Task: estimate the PBEsol ΔSCF on r2SCAN+rVV10 geometries result for an F atom (in F4Mo; bonded to Mo, and to 2 Hf of the surface) of reacted MoF6 (split into F4Mo (on Hf and O) and 2 × F (on Hf)) on pristine (001) facet of m-HfO2 (0.95 nm⁻² coverage) (remark: its lab check passed, but had no case like this; the surface is metastable, as it has a lower form; other products may be lower).
Answer: BE(F 1s) relative to E_vac of the surface prior to adsorption (single-line experimental calibration) 691.48 eV

Q: What does DFT (PBEsol) give for non-polar orthorhombic (Pbcn) HfO2 with Ca on 6.25% of the cation sites and Ta on 12.5% of the cation sites (stress-free, one quasi-random Hf26Ta4Ca2O64 cell) (remark: not checked against measurements)?
A: The E − E_Pca2_1 is 44.6 meV per formula unit.

Task: estimate the r2SCAN molecular dynamics result for the recoil ejection of Cl from the surface of amorphous Al2O3 bearing OH, reconstructed and then loaded with 3.6 HCl per square nanometre (kick along the outward normal to the Cl atom, which has no covalent bonds to the surface and is outermost, 1.11 nm² cell at 0 K, one trajectory after a recoil of 6.957 eV) (remark: a learned potential made the glass).
Answer: height gained by the chlorine atom after 68.68 fs 3.52 Å, height gained by the chlorine atom after 82.18 fs 4.05 Å and height gained by the chlorine atom after 95.68 fs 4.55 Å

Q: What does PBEsol (partly with r2SCAN force constants) + T-matrix give for N on Si's site in diamond cubic Si in Fd-3m (charge -1, N relaxed off the site) (remark: not checked against measurements; from a small supercell, whose images affect the defect strongly; sensitive to a small gap between the defect's levels)?
A: The f_res,min from the phonon scattering phase shifts, sharp or broad resonance is 2.6 THz.

Task: estimate the DD-RSH-CAM result for P on O's site in cubic Y2O3 in Ia-3 (remark: this method missed its lab check).
Answer: highest stable charge state 7 e

Q: What does HSE06 hybrid DFT give for oxygen vacancy (V_O) in the vicinity of the Al2SiO5/GaN(0001) interface (depth 2.6 Å in a-Al2SiO5 from interface 1 with the Ga face (0001) of GaN, site with 2 Si neighbours) (remark: one site in one model; a nearby site is lower; a lower state of another sort isn't counted; includes a wider rearrangement of the stack; not converged with the cell's size; a lower structure may be missing; this method missed its lab check)?
A: The U_eff = E(q+1) + E(q−1) − 2E(q) at q = +1 is -0.46 eV.

Task: estimate the r2SCAN+rVV10//rev-vdW-DF2 result for solid Zn2(S2CNEt2)2(Et)2 (molecular solid, P21/c, 2 f.u. per primitive cell) (remark: the same calculation in rev-vdW-DF2 missed its lab check on differences between like compounds; melting and decomposition are ignored).
Answer: log10 vapour pressure (Pa) at 100 °C -0.6

Q: What does HISS give for H interstitial in amorphous In-W-O (In:W = 14:1) (model 4 (156 atoms/cell), Fermi level at EC, reservoir ½H2) (remark: a learned potential made the glass; not checked against measurements; corrected for the glass's own relaxation)?
A: The lowest formation energy over sites at charge -1, considering only hydride configurations at -1 is 0.33 eV.